Relaxed structures from a DFT study of Mn on In's site at the P core of the perfect 60° dislocation in InP (F-43m)

They can include metastable forms and reference structures, such as a clean host or a free molecule. Learned potentials proposed many of the starting structures, and made any amorphous part.

The defect in the dipole's cell (In287MnP288, net moment 4 μB), relaxed in r2SCAN:
576
Lattice="19.6787 -20.5315 -0.9592 23.5939 20.5315 0.4259 0 0 16.707" pbc="T T T"
P 25.758 -0.47 -0.331
P 23.931 -3.847 -0.051
In 19.045 -2.979 -0.054
P 16.706 -3.877 0.041
In 26.342 -2.989 -0.046
P 21.711 -7.255 0.125
P 29.09 -7.184 0.146
In 24.115 -6.407 0.097
P 31.575 -3.565 0.099
P 21.519 -17.534 0.206
In 23.974 -16.653 0.202
P 24.138 -14.087 0.223
In 26.582 -13.252 0.236
P 26.642 -10.666 0.197
In 21.777 -9.815 0.199
In 29.076 -9.797 0.227
In 16.899 -6.417 0.201
In 31.517 -6.221 0.199
Mn 12.065 -3.163 0.22
In 16.812 -16.687 0.265
P 16.954 -14.135 0.331
In 19.346 -13.241 0.258
P 19.379 -10.685 0.255
In 14.63 -9.863 0.393
P 14.558 -7.343 0.404
In 34.204 -2.891 0.411
P 12.248 -10.718 0.529
In 9.841 -6.54 0.631
P 42.145 -0.469 0.58
In 37.475 0.435 0.614
P 35.002 -0.415 0.695
P 7.432 -7.312 0.753
P 9.919 -4.047 0.782
P 38.004 2.954 0.766
In 5.375 -2.934 0.919
In 33.45 4.064 0.94
In 35.86 7.301 0.885
P 33.443 6.568 0.999
P 6.109 -0.443 1.112
In 1.324 0.464 1.102
P 31.091 3.181 1.069
In 31.029 10.702 1.099
In 8.65 0.408 1.183
P 9.232 2.926 1.202
In 28.665 7.359 1.174
P 28.63 9.884 1.203
In 11.799 3.675 1.343
P 11.774 6.296 1.281
P 26.316 6.426 1.305
In 14.198 7.226 1.336
P 14.211 9.838 1.266
P 21.488 9.813 1.344
In 16.649 10.678 1.331
In 23.886 10.693 1.306
P 23.954 13.25 1.342
P 16.728 13.261 1.33
In 26.35 14.153 1.292
In 26.448 3.881 1.36
P 19.116 6.391 1.391
In 21.52 7.252 1.374
In 19.175 14.094 1.367
P 19.404 16.656 1.433
P 26.556 16.704 1.386
In 21.864 17.544 1.434
P 14.885 -0.537 1.54
P 16.856 2.96 1.467
P 24.108 2.961 1.476
In 19.265 3.826 1.485
In 17.245 0.406 1.65
P 22.164 -0.462 1.742
P 29.318 -0.419 1.723
In 24.526 0.429 1.724
In 22.66 -2.989 2.012
In 31.421 0.858 2.026
P 20.28 -3.85 2.05
P 27.678 -3.801 2.078
In 15.404 -3.047 2.075
In 30.118 -2.893 2.125
P 25.374 -7.242 2.197
In 20.485 -6.402 2.207
In 27.795 -6.379 2.217
P 17.941 -17.576 2.343
In 20.358 -16.66 2.299
P 20.525 -14.102 2.34
In 22.941 -13.23 2.312
P 22.992 -10.665 2.289
P 30.277 -10.71 2.332
In 18.19 -9.82 2.347
In 25.412 -9.817 2.279
P 18.109 -7.275 2.289
P 32.731 -7.156 2.311
P 13.082 -3.916 2.314
In 15.81 -13.245 2.43
P 15.815 -10.711 2.467
In 13.345 -6.421 2.468
In 35.204 -6.386 2.457
P 35.393 -3.808 2.506
In 11.051 -9.894 2.625
In 37.912 -2.993 2.566
P 11.012 -7.389 2.693
P 38.568 -0.487 2.695
In 41.022 0.427 2.674
In 34.048 0.681 2.823
In 6.294 -6.438 2.858
In 8.805 -3.194 2.879
In 36.951 3.919 2.868
P 6.393 -3.903 2.986
P 34.558 3.161 3.006
P 37.015 6.444 2.958
In 32.262 7.379 3.102
P 2.476 -0.43 3.174
In 4.956 0.457 3.198
P 5.488 2.995 3.243
In 29.917 4.05 3.169
P 29.871 6.558 3.248
P 32.222 9.89 3.171
P 9.572 -0.746 3.274
In 7.992 3.806 3.288
P 8.105 6.39 3.29
In 27.45 10.728 3.303
In 13.006 10.752 3.341
P 13.144 2.857 3.434
P 15.455 6.381 3.441
In 10.564 7.206 3.36
In 25.115 7.282 3.397
P 17.864 9.815 3.425
P 25.072 9.831 3.387
In 20.286 10.668 3.434
P 27.488 13.266 3.365
In 22.784 14.112 3.439
P 27.646 3.012 3.454
In 15.561 3.795 3.526
P 22.736 6.396 3.465
In 17.879 7.24 3.471
P 20.366 13.233 3.452
P 23.016 16.669 3.513
In 25.44 17.589 3.485
In 13.595 0.278 3.553
P 20.514 2.967 3.592
In 22.894 3.841 3.552
P 18.529 -0.455 3.78
P 25.758 -0.469 3.847
In 20.905 0.422 3.79
In 28.075 0.502 3.774
P 23.932 -3.845 4.125
In 19.02 -2.98 4.103
In 26.342 -2.987 4.131
P 16.674 -3.879 4.185
P 21.712 -7.255 4.301
P 29.09 -7.185 4.324
In 24.116 -6.406 4.273
P 31.575 -3.565 4.275
P 21.522 -17.535 4.379
In 16.811 -16.688 4.44
In 23.979 -16.66 4.374
P 24.14 -14.092 4.399
In 26.584 -13.256 4.416
In 19.346 -13.24 4.433
P 19.381 -10.685 4.43
P 26.644 -10.669 4.375
In 21.778 -9.814 4.375
In 29.076 -9.797 4.408
In 16.895 -6.416 4.371
In 31.517 -6.221 4.376
P 11.448 -0.667 4.445
P 16.955 -14.137 4.506
In 14.618 -9.838 4.549
P 14.536 -7.308 4.537
In 12.097 -3.136 4.528
In 34.203 -2.891 4.587
P 12.241 -10.707 4.699
In 9.828 -6.611 4.804
P 42.155 -0.47 4.75
In 37.472 0.435 4.788
P 7.412 -7.329 4.933
P 34.999 -0.415 4.87
P 38.004 2.954 4.942
P 9.816 -4.123 4.96
In 5.37 -2.936 5.093
In 33.451 4.067 5.116
In 35.859 7.309 5.059
P 31.093 3.183 5.245
P 33.443 6.572 5.174
P 6.064 -0.451 5.301
In 8.598 0.389 5.324
In 1.339 0.462 5.266
In 31.02 10.688 5.276
P 9.223 2.905 5.377
In 28.661 7.354 5.35
P 14.209 9.832 5.444
P 28.621 9.877 5.38
In 11.799 3.621 5.494
In 26.446 3.879 5.537
P 11.775 6.265 5.454
P 26.312 6.423 5.482
In 14.19 7.218 5.513
P 21.489 9.814 5.521
In 16.647 10.676 5.508
In 23.888 10.693 5.482
P 23.955 13.249 5.519
P 16.727 13.259 5.507
In 19.175 14.093 5.544
In 26.351 14.151 5.467
P 16.86 2.962 5.644
P 19.118 6.394 5.568
In 21.522 7.253 5.551
P 19.406 16.655 5.609
P 26.553 16.701 5.561
In 21.866 17.544 5.608
P 14.938 -0.543 5.727
P 24.105 2.96 5.653
In 19.266 3.829 5.663
In 17.278 0.412 5.841
P 22.151 -0.461 5.916
P 29.32 -0.417 5.9
In 24.517 0.426 5.899
P 20.266 -3.848 6.212
In 22.65 -2.99 6.182
In 31.423 0.861 6.205
P 27.679 -3.8 6.255
In 15.499 -3.022 6.278
In 30.119 -2.892 6.302
P 25.374 -7.241 6.373
In 20.481 -6.399 6.379
In 27.795 -6.378 6.394
P 17.941 -17.579 6.517
In 20.358 -16.661 6.471
P 20.525 -14.103 6.514
In 22.94 -13.23 6.485
P 22.992 -10.665 6.464
P 30.277 -10.723 6.508
In 18.187 -9.821 6.52
In 25.412 -9.815 6.454
P 18.104 -7.274 6.459
P 32.729 -7.16 6.488
In 15.808 -13.239 6.598
P 15.808 -10.702 6.621
In 35.202 -6.388 6.633
P 13.218 -3.978 6.637
In 13.366 -6.496 6.655
P 35.391 -3.81 6.682
In 37.91 -2.994 6.74
In 11.051 -9.907 6.808
In 41.02 0.425 6.84
P 11.013 -7.401 6.878
P 38.567 -0.489 6.867
In 6.289 -6.442 7.04
In 34.05 0.682 7.001
In 36.952 3.921 7.042
In 8.783 -3.176 7.075
P 37.014 6.447 7.131
P 6.379 -3.907 7.165
P 34.559 3.162 7.181
In 29.916 4.049 7.345
In 32.261 7.375 7.278
P 32.22 9.886 7.348
P 2.457 -0.431 7.356
In 4.931 0.458 7.383
P 5.482 2.992 7.422
P 29.87 6.556 7.425
P 9.535 -0.733 7.458
In 7.992 3.789 7.463
P 8.106 6.377 7.468
In 10.568 7.187 7.531
In 13.003 10.747 7.518
In 27.448 10.726 7.481
P 27.483 13.263 7.544
P 13.14 2.843 7.604
P 27.645 3.011 7.631
P 15.452 6.373 7.616
P 22.735 6.395 7.642
In 17.875 7.236 7.647
In 25.114 7.28 7.574
P 17.862 9.812 7.601
P 25.069 9.83 7.565
In 20.284 10.666 7.61
P 20.365 13.231 7.629
In 22.783 14.111 7.615
In 13.57 0.264 7.695
In 15.555 3.786 7.701
In 22.893 3.841 7.73
P 23.014 16.667 7.689
In 25.437 17.587 7.66
P 20.513 2.967 7.771
In 28.073 0.5 7.948
P 18.537 -0.456 7.974
P 25.756 -0.47 8.021
In 20.91 0.424 7.976
P 23.928 -3.846 8.295
In 19.05 -2.978 8.289
In 26.339 -2.988 8.305
In 24.114 -6.406 8.448
P 16.709 -3.881 8.388
In 23.971 -16.652 8.546
P 26.642 -10.667 8.55
In 21.776 -9.816 8.549
P 21.71 -7.255 8.473
P 29.09 -7.187 8.499
P 31.575 -3.566 8.452
P 21.516 -17.534 8.555
In 16.812 -16.689 8.613
P 24.136 -14.086 8.573
In 26.581 -13.253 8.585
In 19.346 -13.243 8.608
P 19.379 -10.687 8.603
In 29.077 -9.801 8.581
In 16.907 -6.422 8.552
In 31.517 -6.223 8.553
P 11.421 -0.66 8.607
P 16.954 -14.137 8.673
In 14.63 -9.871 8.728
P 14.56 -7.347 8.722
In 12.063 -3.117 8.75
In 34.205 -2.891 8.764
P 12.245 -10.717 8.879
P 42.133 -0.471 8.926
In 9.828 -6.619 8.989
P 35.004 -0.416 9.046
In 37.477 0.435 8.965
P 7.412 -7.334 9.111
P 9.797 -4.129 9.144
P 38.004 2.955 9.117
In 35.86 7.301 9.237
In 5.359 -2.938 9.273
In 33.45 4.063 9.292
In 1.307 0.466 9.436
P 31.092 3.18 9.42
P 33.442 6.568 9.35
P 6.041 -0.451 9.485
In 8.585 0.365 9.534
In 28.661 7.352 9.527
In 31.019 10.682 9.454
P 9.214 2.887 9.561
P 11.774 6.247 9.632
P 14.207 9.826 9.62
P 28.62 9.875 9.557
In 26.346 14.148 9.645
In 11.791 3.595 9.668
In 26.446 3.878 9.714
P 19.112 6.387 9.745
P 26.312 6.422 9.658
In 14.186 7.209 9.688
In 21.517 7.249 9.728
P 21.485 9.81 9.697
In 16.644 10.672 9.684
In 23.884 10.69 9.659
P 23.951 13.246 9.696
P 16.724 13.255 9.684
In 19.172 14.091 9.719
P 26.545 16.697 9.739
P 16.85 2.952 9.821
P 24.106 2.96 9.83
In 19.258 3.821 9.841
P 19.399 16.653 9.785
In 21.858 17.541 9.783
P 14.892 -0.548 9.928
In 17.247 0.397 10.022
P 22.161 -0.462 10.095
P 29.318 -0.419 10.075
In 24.524 0.428 10.076
P 20.283 -3.85 10.397
P 27.676 -3.802 10.429
In 22.663 -2.99 10.362
In 31.423 0.856 10.376
P 25.371 -7.242 10.549
In 15.504 -3.015 10.464
In 30.117 -2.894 10.477
P 22.989 -10.665 10.641
In 25.41 -9.816 10.63
P 18.113 -7.279 10.638
In 20.488 -6.402 10.557
In 27.793 -6.379 10.569
P 17.939 -17.575 10.695
In 20.357 -16.662 10.65
P 20.523 -14.103 10.692
In 22.939 -13.231 10.663
P 30.277 -10.723 10.682
In 18.192 -9.826 10.697
P 32.729 -7.161 10.665
In 15.813 -13.256 10.775
P 15.818 -10.723 10.801
In 13.373 -6.533 10.825
In 35.202 -6.389 10.81
P 13.237 -4.019 10.793
P 35.392 -3.81 10.86
In 37.911 -2.994 10.919
In 11.051 -9.917 10.987
P 38.568 -0.488 11.048
In 41.022 0.428 11.026
P 11.012 -7.411 11.06
In 6.289 -6.448 11.22
In 34.05 0.679 11.175
In 36.952 3.917 11.22
P 6.378 -3.912 11.341
In 8.783 -3.184 11.274
P 37.014 6.442 11.31
P 34.558 3.16 11.358
P 2.417 -0.429 11.525
In 4.869 0.475 11.531
In 29.917 4.045 11.522
In 32.26 7.37 11.456
P 32.219 9.88 11.525
P 5.47 2.998 11.593
In 7.981 3.805 11.629
P 8.1 6.388 11.639
P 29.869 6.552 11.601
P 9.552 -0.75 11.692
In 10.565 7.188 11.699
P 25.068 9.828 11.741
In 13.003 10.746 11.693
In 27.446 10.724 11.658
P 27.482 13.261 11.721
P 13.127 2.828 11.797
P 27.645 3.009 11.807
P 15.447 6.366 11.793
P 22.734 6.395 11.819
In 17.871 7.231 11.824
In 25.113 7.279 11.751
P 17.859 9.808 11.778
In 20.28 10.663 11.787
P 20.36 13.228 11.805
In 22.777 14.108 11.791
In 25.422 17.584 11.834
P 20.513 2.967 11.947
In 15.549 3.779 11.881
In 22.893 3.84 11.906
P 23.002 16.665 11.865
In 13.621 0.269 11.977
P 18.543 -0.457 12.143
In 20.914 0.424 12.148
In 28.076 0.499 12.126
P 25.758 -0.471 12.199
P 23.931 -3.846 12.478
In 19.057 -2.977 12.468
In 26.341 -2.989 12.483
In 24.114 -6.407 12.626
P 16.72 -3.883 12.561
P 31.574 -3.566 12.628
P 21.516 -17.534 12.735
In 23.972 -16.656 12.728
P 26.641 -10.667 12.726
In 21.776 -9.815 12.729
P 21.71 -7.255 12.655
P 29.089 -7.186 12.675
In 16.908 -6.425 12.726
In 31.516 -6.222 12.728
In 16.812 -16.688 12.795
P 24.136 -14.089 12.752
In 26.58 -13.253 12.764
In 19.345 -13.242 12.787
P 19.379 -10.686 12.785
In 29.075 -9.799 12.755
P 11.462 -0.803 12.805
P 16.953 -14.136 12.86
In 14.636 -9.89 12.902
P 14.572 -7.371 12.891
In 12.109 -3.276 12.948
In 34.203 -2.891 12.94
P 12.245 -10.718 13.06
P 42.142 -0.47 13.111
In 37.474 0.434 13.143
In 9.828 -6.64 13.181
P 35.001 -0.415 13.224
P 7.408 -7.346 13.289
P 9.788 -4.153 13.333
P 38.004 2.953 13.296
In 5.348 -2.943 13.441
In 35.859 7.3 13.415
In 33.45 4.063 13.47
P 33.442 6.567 13.529
P 5.962 -0.437 13.628
In 1.321 0.465 13.633
P 31.092 3.18 13.599
In 31.016 10.673 13.631
In 8.44 0.393 13.66
P 9.187 2.89 13.723
In 28.66 7.347 13.703
P 28.616 9.869 13.734
In 11.766 3.611 13.841
P 11.767 6.256 13.806
P 26.31 6.419 13.835
P 14.206 9.826 13.796
In 23.884 10.69 13.836
In 26.342 14.148 13.819
In 26.446 3.876 13.89
P 19.114 6.39 13.921
In 14.185 7.21 13.864
In 21.519 7.25 13.904
P 21.485 9.811 13.874
In 16.644 10.672 13.861
P 23.948 13.246 13.871
P 16.725 13.256 13.861
In 19.172 14.091 13.897
P 26.535 16.698 13.911
P 16.854 2.952 13.998
P 24.105 2.958 14.006
In 19.261 3.825 14.016
P 19.402 16.654 13.964
In 21.862 17.543 13.965
P 14.932 -0.533 14.15
In 17.28 0.399 14.2
P 22.159 -0.463 14.272
P 29.319 -0.419 14.253
In 24.523 0.426 14.253
In 22.659 -2.991 14.542
P 20.278 -3.849 14.581
P 27.678 -3.802 14.608
In 15.492 -3.035 14.628
In 31.422 0.858 14.558
P 25.373 -7.242 14.727
In 20.483 -6.401 14.737
In 27.795 -6.379 14.746
In 30.119 -2.893 14.655
In 20.357 -16.66 14.83
In 22.939 -13.231 14.841
P 22.991 -10.665 14.819
In 25.411 -9.816 14.807
P 18.107 -7.275 14.821
P 32.73 -7.158 14.841
P 17.94 -17.576 14.875
P 20.524 -14.102 14.871
P 30.276 -10.715 14.858
In 18.187 -9.822 14.877
In 15.81 -13.245 14.96
P 15.812 -10.711 14.995
In 13.405 -6.549 15.002
In 35.203 -6.387 14.986
P 13.264 -4.061 15.027
P 35.392 -3.809 15.036
In 37.911 -2.994 15.097
In 11.05 -9.908 15.168
P 11.029 -7.406 15.247
P 38.567 -0.488 15.225
In 41.02 0.428 15.205
In 6.276 -6.46 15.393
In 34.05 0.68 15.354
In 36.952 3.918 15.398
P 6.349 -3.927 15.512
In 8.752 -3.213 15.46
P 34.559 3.161 15.536
P 37.015 6.443 15.488
In 32.26 7.372 15.634
P 11.511 -1.13 15.688
P 9.392 -0.721 15.744
P 2.454 -0.429 15.719
In 29.916 4.047 15.7
P 32.22 9.882 15.703
In 4.921 0.471 15.756
P 5.478 3 15.778
In 7.987 3.802 15.808
P 8.102 6.387 15.819
P 29.869 6.554 15.779
In 27.444 10.719 15.836
In 10.562 7.199 15.875
In 25.113 7.278 15.928
P 25.066 9.826 15.918
In 13.004 10.75 15.868
P 27.472 13.255 15.896
P 13.115 2.888 15.983
P 27.645 3.01 15.985
P 15.45 6.375 15.969
P 22.734 6.394 15.995
In 17.876 7.237 16.001
P 17.862 9.812 15.955
In 20.284 10.666 15.964
P 20.364 13.232 15.983
In 22.782 14.111 15.969
P 23.012 16.668 16.045
In 25.435 17.587 16.018
In 13.552 0.348 16.131
P 20.515 2.967 16.122
In 15.562 3.79 16.058
In 22.895 3.84 16.082
P 18.548 -0.457 16.328
In 20.918 0.425 16.33
In 28.075 0.5 16.303
